DFT results

Within PBEsol ΔSCF on r2SCAN+rVV10 geometries, a C atom (in a molecule with no bond to the surface; bonded to 2 H, O and C) of intact adsorbed BuOH on α-cristobalite SiO2(101) with 4.9 single silanols per nm² (coverage 0.61 per nm²) (remark: its lab check passed, but had no case like this) is found to have a core-level C 1s binding energy (from the vacuum level of the adsorbate-free surface, calibrated to one measured line) of 292.24 eV.